{"formula": "copper oxide (CuO)", "sg": "No. 131", "xc": "DFT-r2SCAN", "DOS within ~0.2 eV of E_F [states/eV per atom]": 0.547, "mean Fermi velocity ⟨v_F⟩ [10⁵ m/s]": 3.005}
{"formula": "LiCd intermetallic", "sg": "No. 166", "case": "(10-10) surface, film thickness 6.1 Å", "xc": "PBE+D3", "remark": "doubtful", "DOS within ~0.2 eV of E_F [states/eV per atom]": 0.480}
{"formula": "MgAl intermetallic", "sg": "No. 166", "case": "(11-20) surface, film thickness 9.2 Å", "xc": "DFT-PBE", "DOS within ~0.2 eV of E_F [states/eV per atom]": 0.413}
{"formula": "vanadium tantalum oxide (VTaO4)", "sg": "No. 65", "xc": "DFT-PBEsol", "DOS within ~0.2 eV of E_F [states/eV per atom]": 0.546, "spin polarization around the Fermi energy [%]": 88.84, "largest on-site spin moment [Bohr magnetons]": 1.361}